Relaxed structures from a DFT study of Mn at the coincidence interface of Mo(110) with two sheets of graphene

They can include metastable forms and reference structures, such as a clean host or a free molecule. Learned potentials proposed many of the starting structures, and made any amorphous part.

A slab (C88Mo96), relaxed in r2SCAN+rVV10 with the first 60 atoms held:
184
Lattice="1.8149 10.2666 0 -9.9819 5.1333 0 0 0 30.06" pbc="T T F"
C -5.473 10.73 9.573
C -4.086 11.024 9.614
C -4.894 8.398 9.722
C -5.863 9.403 9.737
C -6.438 11.729 9.739
C -3.52 8.694 9.757
C -3.122 10.023 9.778
C -3.699 12.345 9.825
C -6.036 13.057 9.795
C -4.665 13.352 9.801
C -5.284 7.086 10
C -2.564 7.698 10.038
C -6.088 4.4 10.061
C -4.325 6.07 10.112
C -2.96 6.374 10.145
C -7.204 9.109 10.107
C -1.772 10.313 10.148
C -7.791 11.437 10.077
C -6.99 14.052 10.092
C -4.173 2.376 10.19
C -4.732 4.732 10.185
C -8.411 5.111 10.191
C -7.046 5.419 10.156
C -6.639 6.76 10.165
C 1.209 7.289 10.248
C -1.184 7.99 10.241
C -8.188 10.099 10.226
C -3.769 3.719 10.337
C -2.386 4.034 10.342
C 0.403 4.657 10.347
C -1.989 5.363 10.343
C -0.193 6.996 10.321
C -8.987 7.451 10.337
C -7.604 7.77 10.289
C -0.783 9.33 10.274
C -1.373 11.651 10.318
C -8.371 13.76 10.276
C -1.795 1.696 10.385
C 0.005 3.324 10.447
C -0.593 5.658 10.414
C -9.383 6.122 10.379
C 0.618 9.624 10.358
C -0.797 0.695 10.466
C -1.396 3.029 10.454
Mo -7.962 4.524 12.526
Mo -5.227 4.489 12.514
Mo -3.43 7.044 12.519
Mo -6.158 7.075 12.505
Mo -7.042 9.609 12.515
Mo -7.939 12.18 12.54
Mo -2.529 12.222 12.537
Mo -1.604 1.899 12.626
Mo -2.489 4.467 12.597
Mo 0.206 4.518 12.61
Mo -8.897 7.095 12.6
Mo -0.707 7.073 12.592
Mo -4.327 9.641 12.594
Mo -1.64 9.649 12.56
Mo 1.114 9.608 12.603
Mo -5.235 12.199 12.588
C -5.896 9.453 6.55
C -4.521 9.759 6.489
C -4.117 11.091 6.494
C -6.473 11.79 6.526
C -5.098 12.098 6.518
C -3.542 8.754 6.565
C -2.168 9.062 6.613
C -6.876 10.46 6.565
C -2.745 11.397 6.613
C -7.45 12.796 6.62
C -4.697 13.423 6.646
C -5.141 3.46 6.75
C -7.491 4.161 6.734
C 0.759 6.027 6.749
C -5.316 7.123 6.73
C -3.943 7.428 6.679
C 1.16 7.355 6.681
C -6.295 8.129 6.693
C -1.192 8.056 6.695
C 0.182 8.362 6.712
C -8.243 10.155 6.724
C -1.767 10.391 6.656
C -7.049 14.123 6.715
C -4.162 2.454 6.755
C -4.74 4.788 6.833
C -7.089 5.487 6.831
C -0.613 5.724 6.849
C -5.716 5.796 6.814
C -2.966 6.424 6.792
C -1.593 6.729 6.779
C -7.663 7.824 6.835
C 0.583 9.69 6.776
C -0.398 10.695 6.794
C -8.026 15.127 6.824
C -1.812 1.754 6.914
C -2.793 2.76 6.9
C -2.39 4.09 6.946
C -3.368 5.097 6.879
C -9.439 6.187 6.925
C -8.065 6.495 6.894
C -8.642 8.83 6.86
C -0.437 2.06 6.975
C -0.033 3.391 6.967
C -1.014 4.397 6.951
Mo -6.163 3.215 14.707
Mo -3.447 3.212 14.739
Mo -7.05 5.778 14.7
Mo -4.333 5.789 14.697
Mo -2.513 8.336 14.732
Mo 0.204 8.344 14.74
Mo -7.935 8.356 14.731
Mo -5.223 8.353 14.701
Mo -8.848 10.924 14.734
Mo -6.142 10.929 14.713
Mo -3.434 10.903 14.724
Mo -0.723 10.903 14.747
Mo -7.059 13.488 14.734
Mo -0.7 3.216 14.779
Mo -9.772 5.78 14.767
Mo -1.61 5.782 14.76
Mo -1.616 1.932 16.972
Mo -7.955 4.495 16.956
Mo -5.245 4.502 16.955
Mo -2.526 4.503 16.962
Mo 0.214 4.498 16.969
Mo -8.858 7.061 16.962
Mo -6.141 7.063 16.953
Mo -3.43 7.069 16.954
Mo -0.697 7.061 16.968
Mo -7.047 9.631 16.959
Mo -4.334 9.632 16.952
Mo -1.614 9.628 16.966
Mo 1.109 9.633 16.97
Mo -7.957 12.2 16.963
Mo -5.238 12.198 16.954
Mo -2.524 12.2 16.963
Mo -6.148 3.218 19.191
Mo -3.428 3.216 19.192
Mo -0.701 3.215 19.189
Mo -9.775 5.782 19.19
Mo -7.053 5.783 19.191
Mo -4.332 5.782 19.19
Mo -1.61 5.782 19.189
Mo -7.957 8.348 19.192
Mo -5.237 8.347 19.19
Mo -2.519 8.349 19.188
Mo 0.206 8.348 19.195
Mo -8.865 10.914 19.195
Mo -6.143 10.915 19.189
Mo -3.427 10.916 19.19
Mo -0.705 10.916 19.197
Mo -7.052 13.481 19.189
Mo -1.609 1.932 21.425
Mo -7.961 4.501 21.425
Mo -5.24 4.499 21.424
Mo -2.517 4.498 21.425
Mo 0.206 4.499 21.424
Mo -8.868 7.066 21.425
Mo -6.145 7.065 21.424
Mo -3.424 7.063 21.424
Mo -0.702 7.066 21.426
Mo -7.052 9.63 21.424
Mo -4.331 9.632 21.423
Mo -1.61 9.633 21.426
Mo 1.114 9.631 21.426
Mo -7.96 12.198 21.426
Mo -5.24 12.2 21.424
Mo -2.518 12.201 21.425
Mo -6.147 3.216 23.555
Mo -3.424 3.216 23.553
Mo -0.701 3.215 23.554
Mo -9.776 5.782 23.553
Mo -7.055 5.781 23.554
Mo -4.33 5.783 23.554
Mo -1.609 5.782 23.553
Mo -7.96 8.347 23.552
Mo -5.238 8.348 23.554
Mo -2.518 8.35 23.554
Mo 0.206 8.349 23.553
Mo -8.868 10.914 23.552
Mo -6.145 10.915 23.553
Mo -3.426 10.916 23.554
Mo -0.702 10.916 23.553
Mo -7.052 13.481 23.554

A slab (C88MnMo96, net moment 5.6 μB), relaxed in r2SCAN+rVV10 with the first 60 atoms held:
185
Lattice="1.8149 10.2666 0 -9.9819 5.1333 0 0 0 30.06" pbc="T T F"
C -5.473 10.73 9.573
C -4.086 11.024 9.614
C -4.894 8.398 9.722
C -5.863 9.403 9.737
C -6.438 11.729 9.739
C -3.52 8.694 9.757
C -3.122 10.023 9.778
C -3.699 12.345 9.825
C -6.036 13.057 9.795
C -4.665 13.352 9.801
C -5.284 7.086 10
C -2.564 7.698 10.038
C -6.088 4.4 10.061
C -4.325 6.07 10.112
C -2.96 6.374 10.145
C -7.204 9.109 10.107
C -1.772 10.313 10.148
C -7.791 11.437 10.077
C -6.99 14.052 10.092
C -4.173 2.376 10.19
C -4.732 4.732 10.185
C -8.411 5.111 10.191
C -7.046 5.419 10.156
C -6.639 6.76 10.165
C 1.209 7.289 10.248
C -1.184 7.99 10.241
C -8.188 10.099 10.226
C -3.769 3.719 10.337
C -2.386 4.034 10.342
C 0.403 4.657 10.347
C -1.989 5.363 10.343
C -0.193 6.996 10.321
C -8.987 7.451 10.337
C -7.604 7.77 10.289
C -0.783 9.33 10.274
C -1.373 11.651 10.318
C -8.371 13.76 10.276
C -1.795 1.696 10.385
C 0.005 3.324 10.447
C -0.593 5.658 10.414
C -9.383 6.122 10.379
C 0.618 9.624 10.358
C -0.797 0.695 10.466
C -1.396 3.029 10.454
Mo -7.962 4.524 12.526
Mo -5.227 4.489 12.514
Mo -3.43 7.044 12.519
Mo -6.158 7.075 12.505
Mo -7.042 9.609 12.515
Mo -7.939 12.18 12.54
Mo -2.529 12.222 12.537
Mo -1.604 1.899 12.626
Mo -2.489 4.467 12.597
Mo 0.206 4.518 12.61
Mo -8.897 7.095 12.6
Mo -0.707 7.073 12.592
Mo -4.327 9.641 12.594
Mo -1.64 9.649 12.56
Mo 1.114 9.608 12.603
Mo -5.235 12.199 12.588
Mn -6.146 13.132 4.591
C -4.572 9.61 6.497
C -4.163 10.939 6.484
C -6.53 11.635 6.549
C -5.144 11.947 6.522
C -3.593 8.607 6.575
C -2.221 8.915 6.607
C -5.949 9.304 6.58
C -1.818 10.245 6.637
C -6.932 10.305 6.595
C -2.793 11.25 6.594
C -7.512 12.648 6.644
C -4.209 2.309 6.748
C 1.097 7.208 6.699
C -3.993 7.282 6.713
C -1.246 7.91 6.701
C -6.346 7.984 6.742
C 0.125 8.217 6.715
C -4.74 13.279 6.665
C -7.107 13.983 6.736
C -5.183 3.317 6.761
C -7.539 4.023 6.764
C 0.702 5.88 6.782
C -3.018 6.28 6.828
C -1.646 6.584 6.806
C -5.365 6.979 6.778
C 0.527 9.547 6.773
C -8.299 10.007 6.767
C -0.45 10.552 6.783
C -8.085 14.989 6.837
C -1.864 1.609 6.919
C -2.844 2.614 6.908
C -4.788 4.644 6.866
C -3.418 4.952 6.915
C -7.138 5.35 6.871
C -0.668 5.579 6.886
C -5.765 5.653 6.859
C -8.117 6.353 6.939
C -7.715 7.68 6.889
C -8.697 8.685 6.912
C -0.492 1.915 7.004
C -0.088 3.246 7.011
C -2.442 3.944 6.975
C -1.068 4.251 6.99
C -9.494 6.045 6.955
Mo -6.164 3.215 14.708
Mo -3.447 3.212 14.74
Mo -7.05 5.778 14.701
Mo -4.333 5.789 14.698
Mo -2.513 8.336 14.732
Mo 0.204 8.344 14.741
Mo -7.935 8.355 14.732
Mo -5.224 8.352 14.702
Mo -8.848 10.924 14.735
Mo -6.143 10.929 14.714
Mo -3.435 10.903 14.724
Mo -0.723 10.903 14.747
Mo -7.06 13.487 14.734
Mo -0.7 3.216 14.78
Mo -9.772 5.78 14.768
Mo -1.611 5.782 14.76
Mo -1.616 1.932 16.973
Mo -7.956 4.495 16.957
Mo -5.246 4.502 16.955
Mo -2.527 4.503 16.963
Mo 0.214 4.497 16.97
Mo -8.859 7.061 16.963
Mo -6.141 7.063 16.954
Mo -3.431 7.068 16.955
Mo -0.698 7.061 16.969
Mo -7.048 9.631 16.96
Mo -4.335 9.632 16.953
Mo -1.614 9.628 16.967
Mo 1.109 9.633 16.971
Mo -7.957 12.2 16.964
Mo -5.238 12.198 16.955
Mo -2.525 12.2 16.964
Mo -6.149 3.217 19.192
Mo -3.429 3.216 19.193
Mo -0.702 3.215 19.19
Mo -9.775 5.781 19.191
Mo -7.053 5.782 19.192
Mo -4.333 5.781 19.191
Mo -1.611 5.781 19.19
Mo -7.957 8.348 19.193
Mo -5.238 8.346 19.191
Mo -2.519 8.348 19.189
Mo 0.205 8.348 19.196
Mo -8.866 10.914 19.197
Mo -6.144 10.914 19.19
Mo -3.428 10.915 19.191
Mo -0.706 10.915 19.198
Mo -7.053 13.481 19.19
Mo -1.61 1.931 21.426
Mo -7.962 4.5 21.426
Mo -5.241 4.498 21.426
Mo -2.518 4.497 21.427
Mo 0.205 4.499 21.426
Mo -8.869 7.066 21.427
Mo -6.146 7.065 21.425
Mo -3.425 7.063 21.426
Mo -0.703 7.066 21.428
Mo -7.053 9.629 21.426
Mo -4.332 9.631 21.425
Mo -1.611 9.632 21.427
Mo 1.113 9.63 21.428
Mo -7.961 12.197 21.427
Mo -5.24 12.199 21.425
Mo -2.519 12.2 21.426
Mo -6.148 3.216 23.556
Mo -3.425 3.216 23.554
Mo -0.702 3.215 23.555
Mo -9.777 5.782 23.555
Mo -7.055 5.78 23.556
Mo -4.331 5.783 23.555
Mo -1.61 5.781 23.555
Mo -7.961 8.347 23.554
Mo -5.239 8.347 23.556
Mo -2.519 8.349 23.555
Mo 0.205 8.348 23.555
Mo -8.869 10.913 23.554
Mo -6.145 10.914 23.555
Mo -3.426 10.915 23.555
Mo -0.703 10.916 23.554
Mo -7.053 13.48 23.556

A slab (C88Mo96), relaxed in r2SCAN+rVV10 with the first 60 atoms held:
184
Lattice="1.8149 10.2666 0 -9.9819 5.1333 0 0 0 30.06" pbc="T T F"
C -5.473 10.73 9.573
C -4.086 11.024 9.614
C -4.894 8.398 9.722
C -5.863 9.403 9.737
C -6.438 11.729 9.739
C -3.52 8.694 9.757
C -3.122 10.023 9.778
C -3.699 12.345 9.825
C -6.036 13.057 9.795
C -4.665 13.352 9.801
C -5.284 7.086 10
C -2.564 7.698 10.038
C -6.088 4.4 10.061
C -4.325 6.07 10.112
C -2.96 6.374 10.145
C -7.204 9.109 10.107
C -1.772 10.313 10.148
C -7.791 11.437 10.077
C -6.99 14.052 10.092
C -4.173 2.376 10.19
C -4.732 4.732 10.185
C -8.411 5.111 10.191
C -7.046 5.419 10.156
C -6.639 6.76 10.165
C 1.209 7.289 10.248
C -1.184 7.99 10.241
C -8.188 10.099 10.226
C -3.769 3.719 10.337
C -2.386 4.034 10.342
C 0.403 4.657 10.347
C -1.989 5.363 10.343
C -0.193 6.996 10.321
C -8.987 7.451 10.337
C -7.604 7.77 10.289
C -0.783 9.33 10.274
C -1.373 11.651 10.318
C -8.371 13.76 10.276
C -1.795 1.696 10.385
C 0.005 3.324 10.447
C -0.593 5.658 10.414
C -9.383 6.122 10.379
C 0.618 9.624 10.358
C -0.797 0.695 10.466
C -1.396 3.029 10.454
Mo -7.962 4.524 12.526
Mo -5.227 4.489 12.514
Mo -3.43 7.044 12.519
Mo -6.158 7.075 12.505
Mo -7.042 9.609 12.515
Mo -7.939 12.18 12.54
Mo -2.529 12.222 12.537
Mo -1.604 1.899 12.626
Mo -2.489 4.467 12.597
Mo 0.206 4.518 12.61
Mo -8.897 7.095 12.6
Mo -0.707 7.073 12.592
Mo -4.327 9.641 12.594
Mo -1.64 9.649 12.56
Mo 1.114 9.608 12.603
Mo -5.235 12.199 12.588
C -4.571 9.51 6.496
C -4.167 10.842 6.466
C -6.523 11.54 6.512
C -5.147 11.849 6.485
C -3.592 8.505 6.577
C -2.217 8.812 6.593
C -5.944 9.204 6.582
C -1.815 10.142 6.605
C -6.925 10.211 6.585
C -2.793 11.149 6.562
C -7.499 12.547 6.592
C -4.746 13.175 6.607
C -4.209 2.206 6.706
C -5.189 3.212 6.716
C -7.539 3.912 6.703
C 1.111 7.106 6.665
C -3.992 7.18 6.716
C -1.241 7.806 6.682
C -6.343 7.882 6.742
C 0.133 8.113 6.679
C 0.534 9.441 6.724
C -0.445 10.447 6.736
C -7.097 13.875 6.675
C -4.789 4.538 6.834
C -7.138 5.237 6.83
C -5.766 5.546 6.835
C 0.71 5.779 6.762
C -3.015 6.176 6.822
C -1.641 6.48 6.795
C -5.364 6.875 6.775
C -8.291 9.907 6.753
C -8.075 14.879 6.78
C -1.861 1.505 6.87
C -2.842 2.511 6.865
C -2.439 3.84 6.945
C -3.417 4.847 6.894
C -0.662 5.476 6.868
C -9.489 5.938 6.905
C -8.115 6.245 6.902
C -7.712 7.575 6.873
C -8.691 8.582 6.894
C -0.487 1.81 6.958
C -0.083 3.141 6.981
C -1.064 4.148 6.966
Mo -6.164 3.215 14.708
Mo -3.447 3.212 14.74
Mo -7.05 5.778 14.701
Mo -4.333 5.789 14.698
Mo -2.513 8.336 14.733
Mo 0.204 8.344 14.741
Mo -7.935 8.355 14.732
Mo -5.224 8.352 14.702
Mo -8.848 10.924 14.735
Mo -6.142 10.929 14.714
Mo -3.435 10.903 14.725
Mo -0.723 10.903 14.747
Mo -7.059 13.487 14.734
Mo -0.7 3.216 14.78
Mo -9.772 5.779 14.768
Mo -1.611 5.782 14.761
Mo -1.616 1.932 16.972
Mo -7.956 4.495 16.957
Mo -5.245 4.502 16.955
Mo -2.526 4.503 16.963
Mo 0.214 4.497 16.969
Mo -8.859 7.061 16.963
Mo -6.141 7.063 16.954
Mo -3.431 7.068 16.955
Mo -0.698 7.061 16.969
Mo -7.048 9.631 16.96
Mo -4.335 9.632 16.953
Mo -1.614 9.628 16.967
Mo 1.109 9.633 16.971
Mo -7.957 12.2 16.964
Mo -5.238 12.198 16.955
Mo -2.525 12.2 16.964
Mo -6.149 3.217 19.192
Mo -3.429 3.216 19.193
Mo -0.702 3.215 19.19
Mo -9.775 5.781 19.191
Mo -7.053 5.782 19.192
Mo -4.333 5.781 19.191
Mo -1.611 5.781 19.19
Mo -7.957 8.348 19.193
Mo -5.238 8.346 19.191
Mo -2.519 8.348 19.189
Mo 0.205 8.348 19.196
Mo -8.866 10.914 19.197
Mo -6.144 10.914 19.19
Mo -3.428 10.915 19.191
Mo -0.706 10.915 19.198
Mo -7.053 13.48 19.19
Mo -1.61 1.931 21.426
Mo -7.961 4.5 21.426
Mo -5.241 4.498 21.426
Mo -2.517 4.497 21.426
Mo 0.205 4.499 21.426
Mo -8.869 7.066 21.427
Mo -6.146 7.065 21.425
Mo -3.425 7.063 21.426
Mo -0.703 7.066 21.428
Mo -7.053 9.629 21.426
Mo -4.331 9.631 21.425
Mo -1.61 9.633 21.427
Mo 1.114 9.63 21.428
Mo -7.961 12.197 21.427
Mo -5.24 12.199 21.425
Mo -2.519 12.2 21.426
Mo -6.148 3.216 23.556
Mo -3.425 3.216 23.554
Mo -0.702 3.215 23.555
Mo -9.777 5.782 23.555
Mo -7.055 5.78 23.555
Mo -4.331 5.783 23.555
Mo -1.61 5.781 23.554
Mo -7.961 8.347 23.554
Mo -5.238 8.348 23.556
Mo -2.519 8.35 23.555
Mo 0.205 8.348 23.555
Mo -8.868 10.913 23.554
Mo -6.145 10.914 23.555
Mo -3.426 10.915 23.555
Mo -0.703 10.916 23.554
Mo -7.053 13.48 23.556

A slab (C88MnMo96, net moment 5.7 μB), relaxed in r2SCAN+rVV10 with the first 60 atoms held:
185
Lattice="1.8149 10.2666 0 -9.9819 5.1333 0 0 0 30.06" pbc="T T F"
C -5.473 10.73 9.573
C -4.086 11.024 9.614
C -4.894 8.398 9.722
C -5.863 9.403 9.737
C -6.438 11.729 9.739
C -3.52 8.694 9.757
C -3.122 10.023 9.778
C -3.699 12.345 9.825
C -6.036 13.057 9.795
C -4.665 13.352 9.801
C -5.284 7.086 10
C -2.564 7.698 10.038
C -6.088 4.4 10.061
C -4.325 6.07 10.112
C -2.96 6.374 10.145
C -7.204 9.109 10.107
C -1.772 10.313 10.148
C -7.791 11.437 10.077
C -6.99 14.052 10.092
C -4.173 2.376 10.19
C -4.732 4.732 10.185
C -8.411 5.111 10.191
C -7.046 5.419 10.156
C -6.639 6.76 10.165
C 1.209 7.289 10.248
C -1.184 7.99 10.241
C -8.188 10.099 10.226
C -3.769 3.719 10.337
C -2.386 4.034 10.342
C 0.403 4.657 10.347
C -1.989 5.363 10.343
C -0.193 6.996 10.321
C -8.987 7.451 10.337
C -7.604 7.77 10.289
C -0.783 9.33 10.274
C -1.373 11.651 10.318
C -8.371 13.76 10.276
C -1.795 1.696 10.385
C 0.005 3.324 10.447
C -0.593 5.658 10.414
C -9.383 6.122 10.379
C 0.618 9.624 10.358
C -0.797 0.695 10.466
C -1.396 3.029 10.454
Mo -7.962 4.524 12.526
Mo -5.227 4.489 12.514
Mo -3.43 7.044 12.519
Mo -6.158 7.075 12.505
Mo -7.042 9.609 12.515
Mo -7.939 12.18 12.54
Mo -2.529 12.222 12.537
Mo -1.604 1.899 12.626
Mo -2.489 4.467 12.597
Mo 0.206 4.518 12.61
Mo -8.897 7.095 12.6
Mo -0.707 7.073 12.592
Mo -4.327 9.641 12.594
Mo -1.64 9.649 12.56
Mo 1.114 9.608 12.603
Mo -5.235 12.199 12.588
Mn -9.297 7.633 4.92
C -3.697 8.902 6.546
C -4.676 9.909 6.48
C -4.272 11.242 6.486
C -6.627 11.94 6.544
C -5.252 12.247 6.527
C -2.324 9.21 6.591
C -6.048 9.604 6.563
C -1.923 10.541 6.644
C -7.029 10.611 6.587
C -2.901 11.548 6.604
C -7.605 12.944 6.645
C 1.004 7.506 6.696
C -4.097 7.576 6.673
C -1.349 8.206 6.681
C -6.441 8.28 6.723
C 0.024 8.512 6.716
C -4.852 13.572 6.666
C -4.319 2.604 6.762
C -5.297 3.61 6.765
C -7.644 4.306 6.775
C -5.868 5.944 6.848
C 0.603 6.181 6.769
C -3.121 6.574 6.79
C -1.749 6.879 6.773
C -5.467 7.272 6.751
C 0.423 9.837 6.798
C -8.396 10.313 6.754
C -0.559 10.843 6.807
C -7.204 14.268 6.756
C -1.979 1.902 6.948
C -2.954 2.91 6.925
C -4.895 4.937 6.854
C -3.523 5.247 6.893
C -7.238 5.63 6.882
C -0.771 5.877 6.865
C -7.807 7.975 6.895
C -8.796 8.989 6.913
C -8.185 15.267 6.867
C -0.604 2.208 7.038
C -0.196 3.548 7.031
C -2.55 4.242 6.973
C -1.177 4.554 6.986
C -9.597 6.328 6.99
C -8.213 6.637 6.965
Mo -6.164 3.215 14.708
Mo -3.447 3.212 14.74
Mo -7.05 5.778 14.7
Mo -4.333 5.789 14.697
Mo -2.513 8.336 14.732
Mo 0.204 8.344 14.74
Mo -7.935 8.355 14.732
Mo -5.224 8.352 14.702
Mo -8.848 10.924 14.735
Mo -6.143 10.929 14.714
Mo -3.435 10.903 14.724
Mo -0.723 10.903 14.747
Mo -7.06 13.487 14.734
Mo -0.7 3.216 14.78
Mo -9.772 5.78 14.768
Mo -1.611 5.782 14.76
Mo -1.616 1.932 16.972
Mo -7.956 4.495 16.957
Mo -5.246 4.502 16.955
Mo -2.527 4.503 16.963
Mo 0.214 4.497 16.97
Mo -8.859 7.061 16.963
Mo -6.141 7.063 16.954
Mo -3.431 7.068 16.955
Mo -0.698 7.061 16.969
Mo -7.048 9.631 16.96
Mo -4.335 9.632 16.953
Mo -1.615 9.628 16.967
Mo 1.109 9.633 16.971
Mo -7.958 12.2 16.964
Mo -5.238 12.198 16.954
Mo -2.525 12.2 16.964
Mo -6.149 3.217 19.192
Mo -3.429 3.216 19.193
Mo -0.702 3.215 19.19
Mo -9.775 5.781 19.191
Mo -7.053 5.782 19.192
Mo -4.333 5.781 19.191
Mo -1.611 5.781 19.19
Mo -7.957 8.348 19.193
Mo -5.238 8.346 19.191
Mo -2.519 8.348 19.189
Mo 0.205 8.348 19.196
Mo -8.866 10.914 19.197
Mo -6.144 10.914 19.19
Mo -3.428 10.915 19.191
Mo -0.706 10.915 19.198
Mo -7.053 13.481 19.19
Mo -1.61 1.931 21.426
Mo -7.962 4.5 21.426
Mo -5.241 4.498 21.426
Mo -2.518 4.497 21.426
Mo 0.205 4.499 21.426
Mo -8.869 7.066 21.427
Mo -6.146 7.065 21.425
Mo -3.425 7.063 21.425
Mo -0.703 7.066 21.427
Mo -7.053 9.629 21.425
Mo -4.332 9.631 21.425
Mo -1.611 9.632 21.427
Mo 1.113 9.63 21.428
Mo -7.961 12.197 21.427
Mo -5.24 12.199 21.425
Mo -2.519 12.2 21.426
Mo -6.148 3.216 23.556
Mo -3.425 3.216 23.554
Mo -0.702 3.215 23.555
Mo -9.777 5.782 23.555
Mo -7.056 5.78 23.555
Mo -4.331 5.783 23.555
Mo -1.61 5.781 23.554
Mo -7.961 8.347 23.554
Mo -5.239 8.348 23.556
Mo -2.519 8.349 23.555
Mo 0.205 8.348 23.555
Mo -8.869 10.913 23.554
Mo -6.145 10.914 23.555
Mo -3.426 10.915 23.555
Mo -0.703 10.916 23.554
Mo -7.053 13.48 23.556

A slab (C88Mo96), relaxed in r2SCAN+rVV10 with the first 60 atoms held:
184
Lattice="1.8149 10.2666 0 -9.9819 5.1333 0 0 0 30.06" pbc="T T F"
C -5.473 10.73 9.573
C -4.086 11.024 9.614
C -4.894 8.398 9.722
C -5.863 9.403 9.737
C -6.438 11.729 9.739
C -3.52 8.694 9.757
C -3.122 10.023 9.778
C -3.699 12.345 9.825
C -6.036 13.057 9.795
C -4.665 13.352 9.801
C -5.284 7.086 10
C -2.564 7.698 10.038
C -6.088 4.4 10.061
C -4.325 6.07 10.112
C -2.96 6.374 10.145
C -7.204 9.109 10.107
C -1.772 10.313 10.148
C -7.791 11.437 10.077
C -6.99 14.052 10.092
C -4.173 2.376 10.19
C -4.732 4.732 10.185
C -8.411 5.111 10.191
C -7.046 5.419 10.156
C -6.639 6.76 10.165
C 1.209 7.289 10.248
C -1.184 7.99 10.241
C -8.188 10.099 10.226
C -3.769 3.719 10.337
C -2.386 4.034 10.342
C 0.403 4.657 10.347
C -1.989 5.363 10.343
C -0.193 6.996 10.321
C -8.987 7.451 10.337
C -7.604 7.77 10.289
C -0.783 9.33 10.274
C -1.373 11.651 10.318
C -8.371 13.76 10.276
C -1.795 1.696 10.385
C 0.005 3.324 10.447
C -0.593 5.658 10.414
C -9.383 6.122 10.379
C 0.618 9.624 10.358
C -0.797 0.695 10.466
C -1.396 3.029 10.454
Mo -7.962 4.524 12.526
Mo -5.227 4.489 12.514
Mo -3.43 7.044 12.519
Mo -6.158 7.075 12.505
Mo -7.042 9.609 12.515
Mo -7.939 12.18 12.54
Mo -2.529 12.222 12.537
Mo -1.604 1.899 12.626
Mo -2.489 4.467 12.597
Mo 0.206 4.518 12.61
Mo -8.897 7.095 12.6
Mo -0.707 7.073 12.592
Mo -4.327 9.641 12.594
Mo -1.64 9.649 12.56
Mo 1.114 9.608 12.603
Mo -5.235 12.199 12.588
C -4.582 9.723 6.5
C -4.178 11.055 6.49
C -6.534 11.754 6.54
C -5.159 12.062 6.517
C -3.603 8.718 6.574
C -2.229 9.025 6.609
C -5.957 9.417 6.578
C -6.937 10.424 6.594
C -1.827 10.355 6.64
C -2.805 11.362 6.596
C -7.511 12.76 6.631
C -4.758 13.388 6.642
C -4.221 2.419 6.74
C -5.201 3.425 6.744
C -7.551 4.125 6.739
C 1.099 7.319 6.696
C -4.003 7.392 6.7
C -1.252 8.02 6.7
C -6.355 8.094 6.73
C 0.121 8.326 6.714
C -7.109 14.087 6.72
C -4.8 4.752 6.843
C -7.15 5.451 6.849
C -5.777 5.76 6.836
C 0.698 5.992 6.777
C -3.027 6.389 6.812
C -1.653 6.693 6.797
C -5.376 7.088 6.76
C 0.522 9.654 6.77
C -8.303 10.119 6.761
C -0.458 10.66 6.78
C -8.087 15.091 6.827
C -1.873 1.718 6.909
C -2.853 2.724 6.896
C -3.428 5.061 6.894
C -0.674 5.688 6.875
C -9.5 6.151 6.939
C -8.126 6.458 6.92
C -7.723 7.788 6.874
C -8.703 8.795 6.899
C -0.498 2.024 6.988
C -0.094 3.355 6.995
C -2.451 4.054 6.957
C -1.075 4.361 6.975
Mo -6.164 3.215 14.708
Mo -3.447 3.212 14.74
Mo -7.05 5.778 14.701
Mo -4.333 5.789 14.698
Mo -2.513 8.336 14.733
Mo 0.204 8.344 14.741
Mo -7.935 8.356 14.732
Mo -5.224 8.353 14.702
Mo -8.848 10.924 14.735
Mo -6.143 10.929 14.714
Mo -3.435 10.903 14.725
Mo -0.724 10.904 14.748
Mo -7.06 13.487 14.735
Mo -0.7 3.216 14.78
Mo -9.772 5.78 14.768
Mo -1.611 5.783 14.761
Mo -1.616 1.932 16.973
Mo -7.956 4.495 16.957
Mo -5.246 4.503 16.956
Mo -2.527 4.504 16.963
Mo 0.213 4.498 16.97
Mo -8.859 7.062 16.963
Mo -6.142 7.063 16.955
Mo -3.431 7.069 16.956
Mo -0.698 7.061 16.97
Mo -7.048 9.631 16.961
Mo -4.335 9.632 16.953
Mo -1.615 9.629 16.967
Mo 1.109 9.634 16.971
Mo -7.958 12.201 16.965
Mo -5.238 12.198 16.955
Mo -2.525 12.2 16.965
Mo -6.149 3.218 19.193
Mo -3.429 3.217 19.194
Mo -0.702 3.216 19.191
Mo -9.775 5.782 19.192
Mo -7.053 5.783 19.193
Mo -4.333 5.782 19.192
Mo -1.611 5.782 19.191
Mo -7.957 8.349 19.194
Mo -5.238 8.347 19.192
Mo -2.52 8.349 19.19
Mo 0.205 8.349 19.197
Mo -8.866 10.915 19.197
Mo -6.144 10.915 19.191
Mo -3.428 10.916 19.192
Mo -0.706 10.916 19.198
Mo -7.053 13.482 19.191
Mo -1.61 1.932 21.427
Mo -7.962 4.501 21.427
Mo -5.241 4.499 21.427
Mo -2.518 4.498 21.427
Mo 0.205 4.5 21.427
Mo -8.869 7.067 21.428
Mo -6.146 7.066 21.426
Mo -3.425 7.064 21.426
Mo -0.703 7.067 21.428
Mo -7.053 9.631 21.427
Mo -4.332 9.632 21.426
Mo -1.611 9.634 21.428
Mo 1.113 9.632 21.429
Mo -7.961 12.198 21.428
Mo -5.24 12.2 21.426
Mo -2.519 12.201 21.427
Mo -6.148 3.217 23.557
Mo -3.425 3.217 23.555
Mo -0.702 3.216 23.556
Mo -9.777 5.783 23.556
Mo -7.055 5.782 23.557
Mo -4.331 5.784 23.556
Mo -1.61 5.783 23.555
Mo -7.961 8.348 23.555
Mo -5.239 8.349 23.557
Mo 0.205 8.349 23.556
Mo -2.519 8.351 23.557
Mo -8.869 10.915 23.555
Mo -6.145 10.916 23.556
Mo -3.426 10.917 23.556
Mo -0.703 10.917 23.555
Mo -7.053 13.482 23.557
